Crystal; Functional; Remark; Result
a-Zn₃₅.₇Si₉.₅O₅₄.₈; r²SCAN+rVV10; a learned potential made the glass; "density 4.714 g/cm³; Young's modulus 83.0 GPa; mean coordination of the cations 4.13; mean bond length 1.914 Å; formation energy -1.95 eV/atom"
a-Si₁₈.₉K₁₁.₃P₇.₅O₆₂.₃; r²SCAN+rVV10; a learned potential made the glass; "density 2.334 g/cm³; Young's modulus 36.5 GPa; mean coordination of the cations 4.92; mean bond length 2.137 Å; formation energy -2.72 eV/atom"
amorphous Hf59Nb23Bi18 oxide; r²SCAN+rVV10; a learned potential made the glass; "density 7.899 g/cm³; Young's modulus 99.5 GPa; mean coordination of the cations 5.98; mean bond length 2.105 Å; formation energy -3.13 eV/atom"
amorphous Hf55Lu40Si5 oxynitride with 50% N; r²SCAN+rVV10; a learned potential made the glass; "density 9.508 g/cm³; Young's modulus 145 GPa; mean coordination of the cations 5.52; mean bond length 2.170 Å; formation energy -2.67 eV/atom"
a-GeTeS (atomic ratio Ge:Te:S = 8:60:32); r²SCAN+rVV10; a learned potential made the glass; "density 4.717 g/cm³; Young's modulus 17.6 GPa; mean coordination 2.27; mean bond length 2.558 Å; formation energy 0.0334 eV/atom"
a-SiTe (atomic ratio Si:Te = 36:64); r²SCAN+rVV10; a learned potential made the glass; "density 4.301 g/cm³; Young's modulus 18.1 GPa; mean coordination 2.73; mean bond length 2.529 Å; formation energy 0.0198 eV/atom"
a-Si₂₉.₅Y₁₂.₇O₁₇.₃N₄₀.₅; r²SCAN+rVV10; a learned potential made the glass; "density 3.734 g/cm³; Young's modulus 153 GPa; mean coordination of the cations 4.69; mean bond length 1.988 Å; formation energy -1.90 eV/atom"
amorphous La44Si36Pb20 oxide; r²SCAN+rVV10; a learned potential made the glass; "density 5.664 g/cm³; Young's modulus 61.5 GPa; mean coordination of the cations 5.52; mean bond length 2.270 Å; formation energy -3.11 eV/atom"
a-FeCoBP (atomic ratio Fe:Co:B:P = 29:28:26:17); r2SCAN meta-GGA; a learned potential made the glass; "density 6.883 g/cm³; mean coordination 10.9; mean bond length 2.352 Å; formation energy -0.0925 eV/atom"
Mo₇B₃ metallic glass; r2SCAN meta-GGA; a learned potential made the glass; "density 9.001 g/cm³; mean coordination 11.9; mean bond length 2.655 Å; formation energy -0.00832 eV/atom"
a-Si₂₇.₉Y₁₀.₈O₃₉.₈N₂₁.₄; r²SCAN+rVV10; a learned potential made the glass; "density 3.534 g/cm³; Young's modulus 123 GPa; mean coordination of the cations 4.69; mean bond length 1.939 Å; formation energy -2.50 eV/atom"
a-GaGeSbS (atomic ratio Ga:Ge:Sb:S = 7:9:22:62); a learned potential; -; "density 3.576 g/cm³; number density 37.08 atoms/nm³; mean coordination 2.622"